Crystal; Symmetry; Case; Functional; Electron affinity χ [eV]
PtSSe; Pm, no. 6; 2D sheet, 2 layers thick; r2SCAN+D3(BJ); 4.72